Calculated properties

Compound & Symmetry & Functional & Mean net atomic charge of Cs from Bader analysis [e] & Mean net atomic charge of Ga from Bader analysis [e] & Mean net atomic charge of I from Bader analysis [e] \\
\hline
CsGaI4 & I-4 & r²SCAN+rVV10 & 0.85 & 1.05 & -0.47 \\